Simulation summary

compound & case & theory & remark & result \\
\hline
bond-breaking step Mo(CH$_{2}$CHCH$_{2}$)$_{4}$* → Mo(CH$_{2}$CHCH$_{2}$)$_{3}$(CH$_{2}$CHCH)* + hydrogen adatom on molybdenum (110) with a preadsorbed CH$_{2}$CHCH$_{2}$ density of 2.9 nm⁻² & lateral cell area: 1.75 nm² & harmonic transition-state theory on r²SCAN+rVV10//rev-vdW-DF2 & the same calculation in rev-vdW-DF2 missed its lab check on clean surfaces' barriers; the layer rearranges into a higher form than its reference, and a lower one may exist; the search may have missed a lower arrangement of the layer; a lower path may have been missed; may be too fast, as any rise to the separated fragments isn't counted & log10 of the forward rate constant in s⁻¹ (200 °C) 6.9; log10 of the forward rate constant in s⁻¹ (300 °C) 8.1; log10 of the forward rate constant in s⁻¹ (400 °C) 8.9 \\
freestanding HfO$_{2}$ membrane with (111) faces and 5 cation layers, derived from the polar oIII polymorph (Pca2_1) & polar axis c, Δn(O²⁻) = +1 at the positive face and −1 at the negative face per 45 Å² cell & one-shot HSE06 on r²SCAN+rVV10 orbitals and geometries & not checked against measurements; the k-mesh can miss a band edge & electron affinity (from the bulk band edge, polarization's positive face) 0.91 eV \\